Calculated properties

Cl-for-NH2 exchanged GaN(10-10) at 2.0 per nm², with one NH2 on each top Ga and one H on each top N before the exchange (0.99 nm² supercell) was studied in r2SCAN+rVV10, where its average Bader charge, before surface modification, on surface Ga atoms that receive 1 added Cl equals 1.69 e, its ⟨q_Bader⟩ after modification, surface Ga coordinated by 1 added Cl equals 1.67 e, its avg. Ga-N back bond length, surface before modification, intact bonds, surface Ga with 1 added Cl equals 1.954 Å and its final mean length of surviving Ga–N back bonds at surface Ga coordinated by 1 added Cl equals 1.928 Å.

amorphous Ga-Zn oxide (Ga:Zn = 2:1) (defect-free) was studied in HSE06 on r2SCAN geometries (remark: such values missed their lab check; a learned potential made the glass), where its ¹⁷O NMR quadrupolar coupling C_Q (mean absolute value, averaged over 8 melt-quench models) equals 4.92 MHz, its lower end of the range of mean ¹⁷O C_Q magnitudes across 8 quenched samples equals 4.78 MHz, its mean absolute C_Q(¹⁷O), max. of 8 quenched samples equals 5.05 MHz, its 1σ sample-to-sample spread in the mean absolute ¹⁷O quadrupolar coupling constant C_Q across 8 quenched samples equals 0.09 MHz, its mean magnitude of the ⁶⁷Zn nuclear quadrupole coupling constant C_Q, averaged over 8 quenched samples equals 24.1 MHz and its lowest average absolute ⁶⁷Zn quadrupole coupling constant C_Q of 8 quenched models equals 20.1 MHz.